Simulation summary

Task: estimate the r2SCAN-D4//ωB97X-D3(BJ) result for gaseous Pt(OH)(dmap) (name: (1-dimethylamino-2-propoxo)(hydroxo)platinum).
Answer: electronic energy of the triplet relative to the singlet 0.29 eV